We ran ωB97M-V//ωB97X-D3(BJ) on the gas-phase protolysis Ir(Me-amd)(CO)2 + HCOOH → Ir(HCOO)(CO)2 + HMe-amd (HMe-amd: N,N'-dimethylacetamidine, Me-amd: N,N'-dimethylacetamidinate) (remark: this method missed its lab check on transition metals' reaction enthalpies) and found that its ΔHr(T = 298 K) is 29.2 kJ mol⁻¹, its ΔGr at 1 bar and 100 °C is 28.2 kJ mol⁻¹, its ΔGr at 1 bar and 200 °C is 26.4 kJ mol⁻¹, its ΔGr at 1 bar and 300 °C is 24.4 kJ mol⁻¹ and its ΔGr at 1 bar and 400 °C is 22.1 kJ mol⁻¹. When the gas-phase ligand exchange Ta(CH3)3Cl2 + SiH3N(CH3)2 → Ta(N(CH3)2)(CH3)3Cl + SiH3Cl is calculated with CCSD(T)//ωB97X-D3(BJ) (remark: not checked against measurements), the ΔHr(T = 298 K) is 14.1 kJ mol⁻¹. When the gas-phase metathesis reaction Nb(N(CH3)2)5 + Si2H6 ⟶ NbH(N(CH3)2)4 + CH3N(CH3)SiH2SiH3 is calculated with ωB97M-V//ωB97X-D3(BJ) (remark: not checked against measurements), the ΔHr(T = 298 K) is 17.5 kJ mol⁻¹, the ΔGr at 1 bar and 100 °C is -4.0 kJ mol⁻¹, the ΔGr at 1 bar and 200 °C is -8.4 kJ mol⁻¹, the ΔGr at 1 bar and 300 °C is -12.4 kJ mol⁻¹ and the ΔGr at 1 bar and 400 °C is -16.2 kJ mol⁻¹. We ran PBE0-D3(BJ)//ωB97X-D3(BJ) on the homogeneous gas-phase protolytic reaction between RuF5 and CH3OH producing Ru(CH3O)F4 and HF (remark: the same calculation in ωB97M-V missed its lab check on transition metals' reaction enthalpies) and found that its ΔHr(T = 298 K) is -73.4 kJ mol⁻¹.